Calculated properties

CO2 on clean Rh(111), coverage 1.01 per nm², intact | vdW-DF2 | shortest C-Rh bond length between adsorbate and surface: 2.14 angstrom